formula, symmetry, functional, result
orthorhombic Ba-Sr-Zn compound Ba5Sr2Zn, "Pbam, No. 55", r2SCAN, main component V_zz of the EFG tensor at Sr 3.60 ×10²¹ V/m²; Sr-site field-gradient asymmetry parameter 0.08; Sr quadrupolar coupling magnitude 26.6 MHz; position of the highest-frequency peak in the strontium NQR spectrum 4.43 MHz; main component V_zz of the EFG tensor at Zn 1.30 ×10²¹ V/m²; Zn-site field-gradient asymmetry parameter 0.07
KGaThBr6, P-31c, r²SCAN+rVV10, main component V_zz of the EFG tensor at K 0.46 ×10²¹ V/m²; K-site field-gradient asymmetry parameter 0.00; K quadrupolar coupling magnitude 0.668 MHz; position of the highest-frequency peak in the potassium NQR spectrum 0.334 MHz; main component V_zz of the EFG tensor at Ga 0.46 ×10²¹ V/m²; Ga-site field-gradient asymmetry parameter 0.00
monoclinic sodium cadmium platinum oxide Na2CdPtO4, "P2/m, No. 10", r2SCAN, main component V_zz of the EFG tensor at Cd 15.2 ×10²¹ V/m²; Cd-site field-gradient asymmetry parameter 0.22
AuSb2O6, P42/mnm, r2SCAN, main component V_zz of the EFG tensor at Sb -4.99 ×10²¹ V/m²; Sb-site field-gradient asymmetry parameter 0.64; Sb quadrupolar coupling magnitude 65.5 MHz; position of the highest-frequency peak in the antimony NQR spectrum 18.4 MHz
tetragonal Mg-Pt-Ga compound MgPt9Ga2, "P4/mmm, No. 123", r2SCAN, main component V_zz of the EFG tensor at Mg 0.04 ×10²¹ V/m²; main component V_zz of the EFG tensor at Ga -0.05 ×10²¹ V/m²; Ga-site field-gradient asymmetry parameter 0.00; Ga quadrupolar coupling magnitude 0.200 MHz; position of the highest-frequency peak in the gallium NQR spectrum 0.100 MHz
tetragonal Ti-V-Au compound Ti4VAu3, "P4/mmm, No. 123", r2SCAN, main component V_zz of the EFG tensor at V 5.85 ×10²¹ V/m²; V-site field-gradient asymmetry parameter 0.00; V quadrupolar coupling magnitude 7.35 MHz; position of the highest-frequency peak in the vanadium NQR spectrum 1.57 MHz
monoclinic bismuth magnesium platinum oxide Bi2MgPtO6, "P21/c, No. 14", r2SCAN, main component V_zz of the EFG tensor at Bi -18.6 ×10²¹ V/m²; Bi-site field-gradient asymmetry parameter 0.81; Bi quadrupolar coupling magnitude 190 MHz; position of the highest-frequency peak in the bismuth NQR spectrum 29.9 MHz; main component V_zz of the EFG tensor at Mg -0.67 ×10²¹ V/m²; Mg-site field-gradient asymmetry parameter 0.90
trigonal cesium magnesium chromium chloride CsMgCrCl6, "P312, No. 149", r²SCAN+U+rVV10, main component V_zz of the EFG tensor at Cl 10.5 ×10²¹ V/m²; Cl-site field-gradient asymmetry parameter 0.70; Cl quadrupolar coupling magnitude 20.7 MHz; position of the highest-frequency peak in the chlorine NQR spectrum 11.2 MHz
CsK2ReO4, I-4, r2SCAN, main component V_zz of the EFG tensor at Cs -2.34 ×10²¹ V/m²; Cs-site field-gradient asymmetry parameter 0.00; Cs quadrupolar coupling magnitude 0.194 MHz; position of the highest-frequency peak in the cesium NQR spectrum 0.042 MHz; main component V_zz of the EFG tensor at Re 72.1 ×10²¹ V/m²; Re-site field-gradient asymmetry parameter 0.00
tetragonal Ti2VNiIr2Al2, "P-4m2, No. 115", r2SCAN, main component V_zz of the EFG tensor at Al -0.62 ×10²¹ V/m²; Al-site field-gradient asymmetry parameter 0.96; Al quadrupolar coupling magnitude 2.20 MHz; position of the highest-frequency peak in the aluminum NQR spectrum 0.587 MHz
RhAgZn2, P4/mmm, r2SCAN, main component V_zz of the EFG tensor at Rh 3.98 ×10²¹ V/m²; Rh-site field-gradient asymmetry parameter 0.00; main component V_zz of the EFG tensor at Ag -2.55 ×10²¹ V/m²; Ag-site field-gradient asymmetry parameter 0.00; main component V_zz of the EFG tensor at Zn 1.03 ×10²¹ V/m²; Zn-site field-gradient asymmetry parameter 0.00
trigonal sodium thallium protactinium chloride NaTlPaCl6, "P-31c, No. 163", r²SCAN+rVV10, main component V_zz of the EFG tensor at Na 0.073 ×10²¹ V/m²; Na-site field-gradient asymmetry parameter 0.00; Na quadrupolar coupling magnitude 0.184 MHz; position of the highest-frequency peak in the sodium NQR spectrum 0.092 MHz; main component V_zz of the EFG tensor at Tl 0.82 ×10²¹ V/m²; Tl-site field-gradient asymmetry parameter 0.00
orthorhombic sodium thallium calcium bromide NaTlCaBr4, "Imma, No. 74", r²SCAN+rVV10, main component V_zz of the EFG tensor at Na -0.64 ×10²¹ V/m²; Na-site field-gradient asymmetry parameter 0.85; Na quadrupolar coupling magnitude 1.61 MHz; position of the highest-frequency peak in the sodium NQR spectrum 0.900 MHz; main component V_zz of the EFG tensor at Tl 3.03 ×10²¹ V/m²; Tl-site field-gradient asymmetry parameter 0.48
TeSe, Cmcm, r²SCAN+rVV10, main component V_zz of the EFG tensor at Te -5.90 ×10²¹ V/m²; Te-site field-gradient asymmetry parameter 0.86; main component V_zz of the EFG tensor at Se 13.9 ×10²¹ V/m²; Se-site field-gradient asymmetry parameter 0.64
tetragonal CoSO4, "I-4, No. 82", r²SCAN+U, main component V_zz of the EFG tensor at Co 2.42 ×10²¹ V/m²; Co-site field-gradient asymmetry parameter 0.00; Co quadrupolar coupling magnitude 24.6 MHz; position of the highest-frequency peak in the cobalt NQR spectrum 5.27 MHz; main component V_zz of the EFG tensor at S -0.37 ×10²¹ V/m²; S-site field-gradient asymmetry parameter 0.00
Y4Ni2In5, P2/m, r2SCAN, main component V_zz of the EFG tensor at Ni 6.21 ×10²¹ V/m²; Ni-site field-gradient asymmetry parameter 0.28; Ni quadrupolar coupling magnitude 24.3 MHz; position of the highest-frequency peak in the nickel NQR spectrum 12.3 MHz
hexagonal tin tantalum telluride SnTaTe2, "P63/mmc, No. 194", r²SCAN+rVV10, main component V_zz of the EFG tensor at Sn 10.5 ×10²¹ V/m²; Sn-site field-gradient asymmetry parameter 0.00; main component V_zz of the EFG tensor at Ta -13.7 ×10²¹ V/m²; Ta-site field-gradient asymmetry parameter 0.00; Ta quadrupolar coupling magnitude 1052 MHz; position of the highest-frequency peak in the tantalum NQR spectrum 225 MHz
CuC10N2H8Cl4, P-1, r²SCAN+rVV10, main component V_zz of the EFG tensor at N -5.55 ×10²¹ V/m²; N-site field-gradient asymmetry parameter 0.08; N quadrupolar coupling magnitude 2.74 MHz; position of the highest-frequency peak in the nitrogen NQR spectrum 2.11 MHz; main component V_zz of the EFG tensor at Cu -9.87 ×10²¹ V/m²; Cu-site field-gradient asymmetry parameter 0.11
RbSm2CuS4, Cmcm, r2SCAN, main component V_zz of the EFG tensor at Rb -1.93 ×10²¹ V/m²; Rb-site field-gradient asymmetry parameter 0.14; Rb quadrupolar coupling magnitude 6.24 MHz; position of the highest-frequency peak in the rubidium NQR spectrum 3.13 MHz; main component V_zz of the EFG tensor at Cu -2.50 ×10²¹ V/m²; Cu-site field-gradient asymmetry parameter 0.64
rhombohedral Ba-Ni-Ru-Ga compound Ba2NiRuGa6, "R-3m, No. 166", r2SCAN, main component V_zz of the EFG tensor at Ga -12.8 ×10²¹ V/m²; Ga-site field-gradient asymmetry parameter 0.13; Ga quadrupolar coupling magnitude 53.1 MHz; position of the highest-frequency peak in the gallium NQR spectrum 26.6 MHz
LaCuSe2, P2/m, r²SCAN+rVV10, main component V_zz of the EFG tensor at Cu 1.02 ×10²¹ V/m²; Cu-site field-gradient asymmetry parameter 0.53; Cu quadrupolar coupling magnitude 5.45 MHz; position of the highest-frequency peak in the copper NQR spectrum 2.85 MHz
orthorhombic La-Y-Ru compound La2YRu, "Cmcm, No. 63", r2SCAN, main component V_zz of the EFG tensor at Ru -4.52 ×10²¹ V/m²; Ru-site field-gradient asymmetry parameter 0.54; Ru quadrupolar coupling magnitude 50.3 MHz; position of the highest-frequency peak in the ruthenium NQR spectrum 14.4 MHz
rhombohedral Sc8Ge3Te4Se, "R-3m, No. 166", r2SCAN, main component V_zz of the EFG tensor at Ge 0.72 ×10²¹ V/m²; Ge-site field-gradient asymmetry parameter 0.06; Ge quadrupolar coupling magnitude 3.43 MHz; position of the highest-frequency peak in the germanium NQR spectrum 0.571 MHz; main component V_zz of the EFG tensor at Se -0.81 ×10²¹ V/m²; Se-site field-gradient asymmetry parameter 0.00
La10In3Sn3, P-62m, r2SCAN, main component V_zz of the EFG tensor at In 4.30 ×10²¹ V/m²; In-site field-gradient asymmetry parameter 0.93; In quadrupolar coupling magnitude 80.3 MHz; position of the highest-frequency peak in the indium NQR spectrum 12.4 MHz; main component V_zz of the EFG tensor at Sn -7.27 ×10²¹ V/m²; Sn-site field-gradient asymmetry parameter 0.98